Calculated properties

Task: estimate the G0W0 from r2SCAN result for Sr2Ga3 in Cmcm (start: r²SCAN).
Answer: lifetime of electrons at 2 eV by G0W0 4.0 fs, inelastic mean free path of electrons at 2 eV by G0W0 2.1 nm, lifetime of holes at 2 eV by G0W0 1.7 fs, inelastic mean free path of holes at 2 eV by G0W0 0.8 nm and inelastic mean free path of electrons at 5 eV by G0W0 0.74 nm

Q: What does r2SCAN+rVV10 give for the (111) surface of Ti2BN in Cmcm?
A: The work function is 3.67 eV.

Q: What does r2SCAN+rVV10 give for LiSbYb (112) in #62?
A: The work function is 3.46 eV.

Task: estimate the DFT-r2SCAN result for MnMo<sub>5</sub> (110) in #123.
Answer: work function 4.57 eV

Task: estimate the r2SCANh result for chalcopyrite silver aluminum ditelluride.
Answer: electronic permittivity 7.10, lowest optical vibration at Γ 33 cm⁻¹ and highest vibration at Γ, with the longitudinal shift 334 cm⁻¹

Task: estimate the DFT-r2SCAN result for Co<sub>3</sub>Ti<sub>4</sub> (10-11) in #148.
Answer: work function 3.50 eV

Q: What does r2SCAN+rVV10 give for CuIn<sub>3</sub>Sb<sub>2</sub>Te<sub>2</sub> in #115?
A: The lattice thermal conductivity in its best direction at 300 K by the Boltzmann equation in r2SCAN is 7.55 W/(m K) and the rise in the lattice thermal conductivity in r2SCAN with dispersion forces at 300 K with one isotope of each element is 0.82 %.

Task: estimate the DFT-r2SCAN result for Ba<sub>3</sub>NiO<sub>4</sub> in #167.
Answer: volume 18.4 Å³ per atom

Q: What does a thermal average over PBEsol's bands (fitted to HSE06's) give for BaHgO<sub>2</sub> in #166?
A: The electrons' conductivity mass on HSE06's bands is 0.836 mₑ.

Q: What does r2SCAN+rVV10 give for K4SnSe4 in Pnma?
A: The net moment is 0.00 μB per atom.

Task: estimate the r2SCAN, from the Fermi surface result for ordered YSe<sub>0.75</sub>S<sub>0.25</sub> in #139.
Answer: mean plasma frequency 5.68 eV

Task: estimate the DFT-r2SCAN result for Hf5Sn2 in Cmcm.
Answer: computed band gap 0.00 eV